A nearest-neighbor C_{O}–C_{O} pair in hafnium oxide (Pca2_1, #29) (charge +1, spin 1/2, on the O site with 4 Hf at a mean 2.18 Å and the O site with 4 Hf at a mean 2.18 Å, about C1 symmetry, nucleus: O with 4 Hf at 2.12 to 2.26 Å, 2.82 Å from the atom with the most spin) was studied in HSE (remark: the electron may be partly the host's own), where its p-projected spin magnetization within the atom's PAW sphere equals 0.010 electrons.